Calculated properties

* iridium platinum silicide IrPtSi2 [P2_1/m, #11], Sb substitutional on Si (Sb_Si) (6-fold site), 1 in 16: r2SCAN density of states within about 0.4 eV of the Fermi level 0.155 states/eV per atom
* beta-Si3N4: PBE+D3(BJ) computed band gap 4.15 eV; vs expt.: Si3N4 (amorphous): band gap 5.0 eV (stoichiometric)
* Tl2O, sheet: PBEsol ionization energy 4.86 eV
* tungsten titanium nitride WTiN2 [P-3m1, #164]: PBE density of states within about 0.2 eV of the Fermi level 0.223 states/eV per atom, mean Fermi velocity 4.125 10⁵ m/s